First-principles data

Compound & Space group & Method & Remark & Formation energy referenced to the Cm phases of Mo$_3$S$_5$Te and Re$_3$S$_5$Te [meV/atom] \\
\hline
monoclinic ReMo$_2$S$_5$Te & Cm & optB86b-vdW & doubtful: it includes the strain energy of another functional's geometry & 7.457 \\
Re2MoS5Te & Cm & rev-vdW-DF2 & doubtful: the cell and its end members may not have kept one structure & 2.458 \\